Task: estimate the DFT (PBEsol) result for Zn2Ni4La (I4/mmm).
Answer: density of states within about 0.4 eV of the Fermi level 0.877 states/eV per atom